First-principles data

r2SCAN+rVV10 run on thallium mercury bromide (TlHgBr3) [Cmcm] finished: total magnetic moment per atom = 0.0 μ_B/atom
DFT-r2SCAN run on Eu(N3)F [P4/nmm] (remark: the magnetic order is undecided) finished: total magnetic moment per atom = 1.4 μ_B/atom
DFT-r2SCAN run on La5Ni2Al3 intermetallic [Cmcm] finished: total magnetic moment per atom = 0.0 μ_B/atom
DFT-r2SCAN run on MgPt(CN)2 [Immm] finished: total magnetic moment per atom = 0.0 μ_B/atom